r2SCAN meta-GGA predicts that Nb2Si (Pnma) has a per-atom electron population of the occupied Nb(4d) states of 4.3, an occupied Nb 4d band center relative to the Fermi level of -2.45 eV, a per-atom electron population of the occupied Si(3p) states of 2.8 and an occupied Si 3p band center relative to the Fermi level of -3.56 eV.
r2SCAN meta-GGA predicts that Ca2Rh3AuSn4 (P-4m2) has a per-atom electron population of the occupied Sn(5p) states of 2.9 and an occupied Sn 5p band center relative to the Fermi level of -3.15 eV.
r2SCAN+U gives MgV₂O₄ (P1, #1) a per-atom electron population of the occupied V(3d) states of 3.1, a centre of gravity of the occupied V 3d states with respect to the top of the valence band of -2.64 eV, a per-atom electron population of the occupied O(2p) states of 5.2 and a centre of gravity of the occupied O 2p states with respect to the top of the valence band of -4.60 eV.
r2SCAN meta-GGA predicts that LiGaO₂ (Pna2₁, #33) has a per-atom electron population of the occupied Ga(4s) states of 0.5, a centre of gravity of the occupied Ga 4s states with respect to the top of the valence band of -4.85 eV, a per-atom electron population of the occupied Ga(4p) states of 0.8, a centre of gravity of the occupied Ga 4p states with respect to the top of the valence band of -2.88 eV, a per-atom electron population of the occupied O(2p) states of 5.1 and a centre of gravity of the occupied O 2p states with respect to the top of the valence band of -1.65 eV.
r2SCAN meta-GGA gives Ti7Co3 (P63mc) a per-atom electron population of the occupied Ti(3d) states of 2.9, an occupied Ti 3d band center relative to the Fermi level of -1.57 eV, a per-atom electron population of the occupied Co(3d) states of 7.9 and an occupied Co 3d band center relative to the Fermi level of -2.21 eV.
r2SCAN meta-GGA predicts that SrAgGa₃ (Cmcm, #63) has a per-atom electron population of the occupied Ag(4d) states of 9.7, an occupied Ag 4d band center relative to the Fermi level of -5.42 eV, a per-atom electron population of the occupied Ga(4s) states of 1.2, an occupied Ga 4s band center relative to the Fermi level of -6.25 eV, a per-atom electron population of the occupied Ga(4p) states of 2.4 and an occupied Ga 4p band center relative to the Fermi level of -3.08 eV.
r2SCAN meta-GGA predicts that Ti2Pt3Si4 (Cmce) has a per-atom electron population of the occupied Ti(3d) states of 3.0, an occupied Ti 3d band center relative to the Fermi level of -1.98 eV, a per-atom electron population of the occupied Pt(5d) states of 8.9, an occupied Pt 5d band center relative to the Fermi level of -5.35 eV, a per-atom electron population of the occupied Si(3p) states of 2.9 and an occupied Si 3p band center relative to the Fermi level of -5.10 eV.
r2SCAN meta-GGA gives ScPt9Ga2 (P4/mmm) a per-atom electron population of the occupied Ga(4p) states of 2.1 and an occupied Ga 4p band center relative to the Fermi level of -5.00 eV.
r2SCAN meta-GGA gives NiCuZn₂ (Fm-3m, #225) a per-atom electron population of the occupied Ni(3d) states of 9.1, an occupied Ni 3d band center relative to the Fermi level of -1.69 eV, a per-atom electron population of the occupied Cu(3d) states of 9.8, an occupied Cu 3d band center relative to the Fermi level of -3.45 eV, a per-atom electron population of the occupied Zn(3d) states of 10 and an occupied Zn 3d band center relative to the Fermi level of -7.58 eV.
r2SCAN meta-GGA gives Li₂Mn₂As₂H (I4/mmm, #139) a per-atom electron population of the occupied Mn(3d) states of 5.6, an occupied Mn 3d band center relative to the Fermi level of -3.31 eV, a per-atom electron population of the occupied As(4s) states of 1.7, an occupied As 4s band center relative to the Fermi level of -11.12 eV, a per-atom electron population of the occupied As(4p) states of 4.3 and an occupied As 4p band center relative to the Fermi level of -3.03 eV.
r2SCAN meta-GGA predicts that Sc2IrSi (Amm2) has a per-atom electron population of the occupied Sc(3d) states of 1.8, an occupied Sc 3d band center relative to the Fermi level of -2.08 eV, a per-atom electron population of the occupied Ir(5d) states of 8.1, an occupied Ir 5d band center relative to the Fermi level of -3.05 eV, a per-atom electron population of the occupied Si(3p) states of 3.2 and an occupied Si 3p band center relative to the Fermi level of -3.10 eV.
r2SCAN+U+rVV10 predicts that KMnCrCl₆ (P-31c, #163) has a per-atom electron population of the occupied K(3p) states of 6.0, a centre of gravity of the occupied K 3p states with respect to the top of the valence band of -11.97 eV, a per-atom electron population of the occupied Mn(3d) states of 5.2, a centre of gravity of the occupied Mn 3d states with respect to the top of the valence band of -2.61 eV, a per-atom electron population of the occupied Cr(3d) states of 4.4 and a centre of gravity of the occupied Cr 3d states with respect to the top of the valence band of -2.58 eV.
r2SCAN+rVV10 predicts that K₅AuAs₂ (P6₃/mmc, #194) has a per-atom electron population of the occupied K(3p) states of 6.0, a centre of gravity of the occupied K 3p states with respect to the top of the valence band of -14.93 eV, a per-atom electron population of the occupied Au(5d) states of 9.7, a centre of gravity of the occupied Au 5d states with respect to the top of the valence band of -3.96 eV, a per-atom electron population of the occupied As(4s) states of 1.8 and a centre of gravity of the occupied As 4s states with respect to the top of the valence band of -9.51 eV.
r2SCAN meta-GGA predicts that UPtGe (Pnma, #62) has a per-atom electron population of the occupied U(6d) states of 2.6, an occupied U 6d band center relative to the Fermi level of -3.45 eV, a per-atom electron population of the occupied U(5f) states of 3.0, an occupied U 5f band center relative to the Fermi level of -0.79 eV, a per-atom electron population of the occupied Pt(5d) states of 8.8 and an occupied Pt 5d band center relative to the Fermi level of -4.07 eV.
r2SCAN+rVV10 gives Y₅GeTe₅ (C2/m, #12) a per-atom electron population of the occupied Y(4d) states of 2.0, a per-atom electron population of the occupied Ge(4s) states of 1.4, an occupied Ge 4s band center relative to the Fermi level of -8.41 eV, a per-atom electron population of the occupied Ge(4p) states of 3.3, an occupied Ge 4p band center relative to the Fermi level of -1.95 eV and a per-atom electron population of the occupied Te(5s) states of 1.7.
r2SCAN meta-GGA predicts that La₃ScAu₂ (Ibam, #72) has a per-atom electron population of the occupied La(5d) states of 2.3, an occupied La 5d band center relative to the Fermi level of -1.41 eV, a per-atom electron population of the occupied La(4f) states of 0.1, an occupied La 4f band center relative to the Fermi level of -1.59 eV, a per-atom electron population of the occupied Sc(3d) states of 1.8 and an occupied Sc 3d band center relative to the Fermi level of -1.74 eV.
r2SCAN meta-GGA gives CuNb₂Te₄ (Pm, #6) a per-atom electron population of the occupied Te(5p) states of 4.3 and an occupied Te 5p band center relative to the Fermi level of -3.12 eV.
r2SCAN meta-GGA gives LaCu₂GaSi (I4mm, #107) a per-atom electron population of the occupied La(5d) states of 2.3, an occupied La 5d band center relative to the Fermi level of -2.47 eV, a per-atom electron population of the occupied La(4f) states of 0.2, an occupied La 4f band center relative to the Fermi level of -1.96 eV, a per-atom electron population of the occupied Cu(3d) states of 9.7 and an occupied Cu 3d band center relative to the Fermi level of -3.34 eV.
r2SCAN meta-GGA predicts that Ti₆RuSn₂ (P-62m, #189) has a per-atom electron population of the occupied Ti(3d) states of 2.9, an occupied Ti 3d band center relative to the Fermi level of -1.41 eV, a per-atom electron population of the occupied Ru(4d) states of 7.3, an occupied Ru 4d band center relative to the Fermi level of -2.95 eV, a per-atom electron population of the occupied Sn(5s) states of 1.4 and an occupied Sn 5s band center relative to the Fermi level of -8.06 eV.
r2SCAN meta-GGA gives Ce₆Ni₆P₁₇ (I-43m, #217) a per-atom electron population of the occupied P(3p) states of 3.5 and an occupied P 3p band center relative to the Fermi level of -3.96 eV.
r2SCAN meta-GGA gives Y₄Rh₂Cu (R-3m, #166) a per-atom electron population of the occupied Y(4d) states of 2.0, an occupied Y 4d band center relative to the Fermi level of -2.09 eV, a per-atom electron population of the occupied Rh(4d) states of 8.4, an occupied Rh 4d band center relative to the Fermi level of -2.59 eV, a per-atom electron population of the occupied Cu(3d) states of 9.7 and an occupied Cu 3d band center relative to the Fermi level of -3.33 eV.
r2SCAN+rVV10 gives Cs₂PoBr₂Cl₄ (I4/mmm, #139) a per-atom electron population of the occupied Cs(5p) states of 6.0, a centre of gravity of the occupied Cs 5p states with respect to the top of the valence band of -6.53 eV, a per-atom electron population of the occupied Po(6p) states of 2.5, a per-atom electron population of the occupied Br(4p) states of 5.5, a centre of gravity of the occupied Br 4p states with respect to the top of the valence band of -1.20 eV and a per-atom electron population of the occupied Cl(3p) states of 5.5.
r2SCAN meta-GGA predicts that CaCo₂B₂ (I4/mmm, #139) has a per-atom electron population of the occupied Co(3d) states of 7.9, an occupied Co 3d band center relative to the Fermi level of -2.40 eV, a per-atom electron population of the occupied B(2p) states of 2.7 and an occupied B 2p band center relative to the Fermi level of -3.47 eV.
r2SCAN meta-GGA gives Au₄Ga₃Sn (Pmm2, #25) a per-atom electron population of the occupied Au(5d) states of 9.6, an occupied Au 5d band center relative to the Fermi level of -5.19 eV, a per-atom electron population of the occupied Ga(4s) states of 1.5, an occupied Ga 4s band center relative to the Fermi level of -5.91 eV, a per-atom electron population of the occupied Ga(4p) states of 2.0 and an occupied Ga 4p band center relative to the Fermi level of -4.10 eV.
r2SCAN+rVV10 predicts that BiTeBr (P3m1, #156) has a per-atom electron population of the occupied Bi(6s) states of 2.0, a centre of gravity of the occupied Bi 6s states with respect to the top of the valence band of -10.30 eV, a per-atom electron population of the occupied Bi(6p) states of 2.4, a per-atom electron population of the occupied Te(5s) states of 1.9, a centre of gravity of the occupied Te 5s states with respect to the top of the valence band of -10.28 eV and a per-atom electron population of the occupied Te(5p) states of 4.2.
r2SCAN meta-GGA predicts that CuAg₃ (C2/m, #12) has a per-atom electron population of the occupied Cu(3d) states of 9.8, an occupied Cu 3d band center relative to the Fermi level of -2.59 eV, a per-atom electron population of the occupied Ag(4d) states of 9.9 and an occupied Ag 4d band center relative to the Fermi level of -4.86 eV.
r2SCAN meta-GGA gives HfZrTiNiPd3As4 (Pm) a per-atom electron population of the occupied Ni(3d) states of 8.9, an occupied Ni 3d band center relative to the Fermi level of -2.09 eV, a per-atom electron population of the occupied Pd(4d) states of 9.2, an occupied Pd 4d band center relative to the Fermi level of -3.82 eV, a per-atom electron population of the occupied As(4s) states of 1.6 and an occupied As 4s band center relative to the Fermi level of -12.10 eV.
r2SCAN meta-GGA predicts that Sr₄PbCeO₈ (P2/m, #10) has a per-atom electron population of the occupied Ce(4f) states of 0.9, a centre of gravity of the occupied Ce 4f states with respect to the top of the valence band of -0.70 eV, a per-atom electron population of the occupied O(2p) states of 5.1 and a centre of gravity of the occupied O 2p states with respect to the top of the valence band of -1.26 eV.
r2SCAN+rVV10 predicts that PaOSeCl (R3m, #160) has a per-atom electron population of the occupied Pa(6d) states of 2.0, a centre of gravity of the occupied Pa 6d states with respect to the top of the valence band of -4.01 eV, a per-atom electron population of the occupied Pa(5f) states of 1.6, a centre of gravity of the occupied Pa 5f states with respect to the top of the valence band of -2.15 eV, a per-atom electron population of the occupied O(2p) states of 4.5 and a centre of gravity of the occupied O 2p states with respect to the top of the valence band of -4.34 eV.
r2SCAN meta-GGA gives BaAg₁₂ (I4/mmm, #139) a per-atom electron population of the occupied Ba(5p) states of 6.0, an occupied Ba 5p band center relative to the Fermi level of -13.91 eV, a per-atom electron population of the occupied Ag(4d) states of 9.9 and an occupied Ag 4d band center relative to the Fermi level of -4.76 eV.
r2SCAN+U gives AgCu(SO₄)₂ (R-3, #148) a per-atom electron population of the occupied O(2p) states of 4.9 and a centre of gravity of the occupied O 2p states with respect to the top of the valence band of -3.44 eV.
r2SCAN+rVV10 gives TlCaAsI₆ (P312, #149) a per-atom electron population of the occupied I(5p) states of 5.3 and a centre of gravity of the occupied I 5p states with respect to the top of the valence band of -1.56 eV.